Calculated properties

formula  space group  theory  result
InAlF4  Imma  hybrid DFT (HSE06)  calculated E_g (direct) 1.91 eV
Cu3HgZn2GaSiTe8  P2, monoclinic  DFT (r2SCAN)  phonon thermal conductivity κ_ph in the direction where it is highest, from the Boltzmann equation with r2SCAN at room temperature 2.83 W/m·K; average LTC at room temperature excluding isotope scattering, from r2SCAN Boltzmann transport calculations 2.59 W/m·K; τ_4ph⁻¹/τ_tot⁻¹ for heat-carrying modes (r2SCAN-BTE, T = 300 K) 17.5 %; r2SCAN BTE mean free path Λ_50 at 50% thermal conductivity accumulation at room temperature 54.0 nm; lattice thermal conductivity along the a axis at room temperature from the Boltzmann transport equation with r2SCAN 2.81 W/m·K; BTE-calculated b-direction phonon thermal conductivity κ_ph at room temperature in r2SCAN 2.07 W/m·K